SevenNet-l3i5 (machine-learned potential) gives Bi1 O6 Sb1 Sr2 (#12) a V/N of 15.3 Å³ per atom.

SG4 gives Mg2 O7 Ta2 (#12) a V/N of 13.6 Å³ per atom.

r2SCAN predicts that ordered Mg0.5Cd0.5Y3Al2 (#123) has a V/N of 24.5 Å³ per atom.

MACE-MPA-0+D3(BJ) (machine-learned potential) gives CFC-13 (#36) (at 3 GPa) a V/N of 13.8 Å³ per atom.

PET-OMat-S (machine-learned potential) gives Al2 As3 B3 Sb2 (#44) a V/N of 19.5 Å³ per atom.

r2SCAN+D3(BJ) predicts that ordered Hf0.5Zr0.5Se1.75Te0.25 (#6) has a V/N of 26.1 Å³ per atom.

r2SCAN gives Cd4 Ni3 (#166) a V/N of 18.0 Å³ per atom.

PET-MAD-S 1.6 (machine-learned potential) predicts that Cu4 Fr3 Rb1 (#47) (-1% biaxial strain in the (001) plane) has a V/N of 39.8 Å³ per atom.